DFT results

a-SiO2 slab with 4.1 surface OH per nm², reaction [C5H12O2Si]H* + RuO4 → [C5H12O2Si]ORuO2(OH)* at a full inhibitor layer of trimethoxy(propyl)silane (bound by Si(nPr)(OMe)3 + H* → SiC5H13O2* + CH4O; 2.8 per nm²), cell footprint 1.45 nm², gas pressure set to 10 Pa / transition-state theory on rev-vdW-DF2//r2SCAN+rVV10 (remark: not checked against measurements; an unconfirmed saddle; one patch of a glass that a learned potential made; the product can fall back, so it assumes a further step that takes 1 s; the slab has a lower form; with estimated vibrations) / log10 of the net rate per site in s⁻¹, ignoring competing reactions (150 °C) -4.8 / log10 of the net rate per site in s⁻¹, ignoring competing reactions (250 °C) -4.8 / log10 of the net rate per site in s⁻¹, ignoring competing reactions (350 °C) -5.9
amorphous Si3N4 with 4.3 NH2 and 4.3 NH per nm², reaction Mo(CO)6 → MoC6O6(NH2)* (in which the surface's Si-N bond parts, with what it took from the surface in brackets) at a full inhibitor layer of methanesulfonic acid (bound by MeSO3H + NH2* → CH3SO3* + NH3; 3.4 per nm²), 1.16 nm² cell, gas at 10 Pa / transition-state theory on optB88-vdW//r2SCAN+rVV10 (remark: not checked against measurements; an unconfirmed saddle; its edge-sharing tetrahedra may be unusually reactive; one patch of a glass that a learned potential made; the product can fall back, so it assumes a further step that takes 1 s; the slab has a lower form; with estimated vibrations) / log10 of the net rate per site in s⁻¹, ignoring competing reactions (150 °C) -21.4 / log10 of the net rate per site in s⁻¹, ignoring competing reactions (250 °C) -17.4 / log10 of the net rate per site in s⁻¹, ignoring competing reactions (350 °C) -15.9
clean (0001) surface of ruthenium, reaction [C2H3O2]* + MoO2Cl2 → Cl* + [C2H3O2]MoO2Cl* at a full inhibitor layer of acetic acid (bound by AcOH → C2H3O2* + ½ H2; 7.6 per nm²), less one molecule per cell,, cell footprint 1.57 nm², gas pressure set to 10 Pa / transition-state theory on r2SCAN+rVV10 (remark: not checked against measurements; from a constrained structure, not a true saddle; the adsorbed precursor is ionized, so this holds only at about one per cell; the product can fall back, so it assumes a further step that takes 1 s; the top may be a constrained point on the way into the layer; with estimated vibrations) / log10 of the net rate per site in s⁻¹, ignoring competing reactions (250 °C) -5.0 / log10 of the net rate per site in s⁻¹, ignoring competing reactions (400 °C) -6.9 / log10 of the net rate per site in s⁻¹, ignoring competing reactions (550 °C) -8.1
clean (110) surface of tungsten, reaction HfCp(NMe2)3 → C11H22HfN3* + H* (by C-H scission; HfCp(NMe2)3 = (cyclopentadienyl)tris(dimethylamido)hafnium) at a full inhibitor layer of N,N-dimethylaniline (bound by PhNMe2 → C8H10N* + ½ H2; 2.0 per nm²), less one molecule per cell,, cell footprint 1.48 nm², gas pressure set to 10 Pa / transition-state theory on rev-vdW-DF2//r2SCAN+rVV10 (remark: not checked against measurements; assumes that the H is carried off; with estimated vibrations) / log10 of the net rate per site in s⁻¹, ignoring competing reactions (150 °C) 4.1 / log10 of the net rate per site in s⁻¹, ignoring competing reactions (250 °C) 4.1 / log10 of the net rate per site in s⁻¹, ignoring competing reactions (350 °C) 3.6